r2SCAN+U predicts that monoclinic SrLaCuRuO6 (#7) has an abs(C_Q) for La of 53.7 MHz, a highest nuclear quadrupole resonance frequency of lanthanum of 11.2 MHz, an electric field gradient V_zz at Cu of 22.6 ×10²¹ V/m², a η_Q(Cu) of 0.01, an abs(C_Q) for Cu of 120 MHz and a highest nuclear quadrupole resonance frequency of copper of 60.1 MHz.

r2SCAN gives monoclinic NaBi2NbO6 (#14) an abs(C_Q) for Bi of 203 MHz, a highest nuclear quadrupole resonance frequency of bismuth of 33.5 MHz, an electric field gradient V_zz at Nb of 2.24 ×10²¹ V/m², a η_Q(Nb) of 0.18, an abs(C_Q) for Nb of 17.3 MHz and a highest nuclear quadrupole resonance frequency of niobium of 2.88 MHz.